Computed values

Crystal; Space group; Theory; Remark; net magnetic moment μ [Bohr magnetons per atom]
NiZrN2; Cmcm, #63; r2SCAN; -; 0.0
CSb3; P-3m1, #164; r2SCAN+rVV10; -; 0.0
Ca6La2NiMn3Ge4O24; R-3; r2SCAN; -; 0.3
MgBeSe2; I-42d, #122; r2SCAN+rVV10; -; 0.0
CrSbS3; Pnma; r2SCAN; -; 0.6
CuIn3Si2; Cmcm, #63; r2SCAN; -; 0.0
Cr2ReO6; P42/mnm; r2SCANh; -; 0.8
YScMnNiIr; I4/mmm, #139; r2SCAN; -; 0.0
Ni2ZrO4; P2/c, #13; r2SCAN+U; the magnetic order is undecided; 0.1
Sc2ZrS4; Cmmm, #65; r2SCAN+rVV10; -; 0.0
Sc2V3O6; Pnma, #62; r2SCAN+U; -; 0.0
NiTiSiO5; P2_1/m, #11; r2SCAN+U; the magnetic order is undecided; 0.2
InNb3O6; P4/mmm, #123; r2SCAN; -; 0.0
Sr5Ni2Pd11; P-6m2, #187; r2SCAN; the magnetic order is undecided; 0.1
Ba8In6O17; C2/m, #12; r2SCAN; -; 0.0
Mn2GeSe5; C222_1, #20; r2SCAN+rVV10; -; 0.0